First-principles data

Within rev-vdW-DF2, the band of the N-H stretch of weakly hydrogen-bonded NH bonded to two Si (one mode per cell) on a-Si₃N₄ surface model with NH₂ and NH terminations (areal densities of 4.3 and 4.3 nm⁻², respectively) (cell area 1.2 nm²) (remark: one small patch, and a learned potential made the glass) is found to have an average length of the stretching bonds of 1.026 Å.

The band of the Hf-O stretch of OH bonded to Hf (the 3rd highest in wavenumber of 3 such; 2 modes per cell) at the reacting site before the step Hf-O-H* + SiCl4 → Hf-O-SiCl3* + HCl (earlier: HfCl4 binds at O-H and loses Cl as HCl, then H2O replaces the grafted group's Cl with OH, releasing HCl (three times)) on (101) surface of α-cristobalite SiO₂ with 4.9 Q³ silanols/nm² (cell area 1.6 nm²) was studied in DFT-PBEsol, where its average length of the stretching bonds equals 2.024 Å.

The band of the Ge-H stretch of GeH bonded to three Si (one mode per cell) at the reacting site after the step AsH3(g) → AsH2* + H* (at neighbouring atoms of two dimers in one row (bare Si and bare Ge)) on clean Si(001)-2×1 (2.4 nm² cell) was studied in rev-vdW-DF2 (remark: the product may have lower forms), where its average length of the stretching bonds equals 1.549 Å.

Within r²SCAN+rVV10, the band of the Si-O stretch of O bonded to Hf and Si (mixed with the skeletal bend at Si bonded to three C and O; bend of OH bonded to two Hf; one mode per cell) at the reacting site after the step O-H* + SiMe3Cl → O-SiMe3* + HCl on hydroxylated (-111)-oriented monoclinic HfO₂ surface with 2.3 × 10¹⁴ terminal and 2.3 × 10¹⁴ bridging OH per cm² (cell area 1.3 nm²) (remark: the product may have lower forms) is found to have an average length of the stretching bonds of 1.636 Å, a Cartesian IFC between the bonded atoms in the bond direction of 24.1 eV/Å² and a contribution of the assigned motion to the band of 50 %.

The band of the O-H stretch of hydrogen-bonded OH bonded to two Al (the 2nd highest in wavenumber of 3 such; one mode per cell) at the reacting site after the step O-H* + SiMe3Cl → O-SiMe3* + HCl on α-Al₂O₃(0001) (hydroxylated, bridging OH: 15.3 nm⁻²) (cell area 1.4 nm²) was studied in r²SCAN+rVV10 (remark: the product may have lower forms), where its average length of the stretching bonds equals 0.961 Å, its Cartesian IFC between the bonded atoms in the bond direction equals 48.4 eV/Å² and its H···O hydrogen-bond length equals 2.00 Å.

The band of the symmetric Hf-Cl stretch of Cl bonded to Hf (one mode per cell) at the reacting site after the step Ge-H* + HfCl4 → Ge-HfCl3* + HCl on Ge(111), with one H on each top Ge atom (1.2 nm² cell) was studied in rev-vdW-DF2 (remark: the product may have lower forms), where its average length of the stretching bonds equals 2.308 Å.

Within r²SCAN+rVV10, the band of the N-H stretch of hydrogen-bonded NH3 bonded to Al (the higher in wavenumber of 2 such; 3 modes per cell) on AlN(0001), with NH2 on three in four of the top Al atoms and NH3 on the rest (1.0 nm² cell) (remark: the slab has an unscreened polarization field) is found to have an average length of the stretching bonds of 1.029 Å, a Cartesian IFC between the bonded atoms in the bond direction of 34.7 eV/Å² and a H···N hydrogen-bond length of 1.99 Å.

Within rev-vdW-DF2, the band of the Si-O stretch of O bonded to Si and two Zr (mixed with the skeletal bend at Si bonded to three C and O; one mode per cell) at the reacting site after the step O-H* + SiMe3(NMe2) → O-SiMe3* + HNMe2 on hydroxylated (-111)-oriented monoclinic ZrO₂ surface with 4.5 × 10¹⁴ bridging OH/cm² (cell area 1.3 nm²) (remark: the product may have lower forms) is found to have an average length of the stretching bonds of 1.673 Å.

The band of the Ru-S stretch of S bonded to C and three Ru (mixed with the skeletal bend at Ru bonded to 9 Ru and S; skeletal bend at S bonded to C and three Ru; the higher in wavenumber of 2 such; one mode per cell) at the reacting site after the step EtSH → SEt* + H* (EtSH dissociates at a bond to H) on bare Ru(0001) surface (cell area 1.0 nm²) was studied in r²SCAN+rVV10 (remark: the product may have lower forms), where its average length of the stretching bonds equals 2.292 Å, its Cartesian IFC between the bonded atoms in the bond direction equals 7.6 eV/Å² and its contribution of the assigned motion to the band equals 28 %.